DFT results

compound  method  interatomic distance R(Sn-H) of the newly created bond in the first product [Å]  first-product Mayer bond order for the newly created Sn–H bond  Hirshfeld charge of Sn in the first product [e]  distance between the newly bonded Al and Cl atoms in the second product [Å]  MBO of the newly formed Al–Cl bond in product 2  Hirshfeld charge of the aluminum atom in the second product [e]
gas-phase ligand-exchange reaction SnCl₂ + AlH(CH₃)₂ → SnHCl + Al(CH₃)₂Cl  ωB97X-D3(BJ)  1.77  0.96  0.39  2.11  1.14  0.58